First-principles data

As measured, TiS2 (CdI2 type, P-3m1) has a band gap of 0.3 eV (single crystal). According to B3PW91, TiS2 (P4_2/nmc) has a computed E_gap of 2.33 eV. According to DD-PBE0, BrF5 (Cmc2_1) has a computed E_gap of 8.28 eV. At the optB88-vdW level, Ta3ReS6Se2 (Imm2) ((010) in-plane biaxial strain of -3%) shows a computed E_gap of 0.00 eV. At the HSE12s level, MnFe4Pt3Pd4 (Pmmm) (remark: not the ground state) shows a computed E_gap of 0.00 eV. At the SCAN level, KTlZn2P2 (P-3m1) shows a computed E_gap of 0.67 eV. According to sX-LDA, Cs3RbNa2BiAs (P3m1) has a computed E_gap of 0.20 eV. At the HSE06 level, V3AlN2 (P6_3/mmc) shows a computed E_gap of 0.00 eV. According to WC, AuAsSe (P2_1/m) (P = 6 GPa) has a computed E_gap of 0.00 eV. According to PBEsol, K4Cu2AsSb (Amm2) (-1% uniaxial strain along [100]) has a computed E_gap of 1.05 eV. At the HSE06 level, KGeP (P63mc) shows a computed E_gap of 1.38 eV. According to HISS, Zr3MoC4 (I4/mmm) (fixed Ti3MoC4 cell) has a computed E_gap of 0.00 eV. Experimentally, HgCl (I4/mmm) has a band gap of 3.5 eV. At the GW (G0W0 from HSE06) level, calomel (HgCl) shows a computed E_gap of 4.75 eV. According to OFR2, Ca2ZrPdO6 (Fm-3m) (on the lattice of Ba2ZrPdO6) has a computed E_gap of 1.29 eV. Experiment gives MgTe (P63mc) a band gap of 3.49 eV (β, wurtzite, direct). According to PBE0, wurtzite MgTe (P63mc) has a computed E_gap of 3.95 eV. At the HSE06 level, CuIn4AlTe8 (P-42m) shows a computed E_gap of 1.03 eV. According to AM05, Ba2LaTaO6 (R-3) ((11-20) in-plane biaxial strain of -1%) (remark: doubtful: the cells may differ in a second way, such as a distortion that only some of them made, so their differences needn't come from the stated change) has a computed E_gap of 3.57 eV.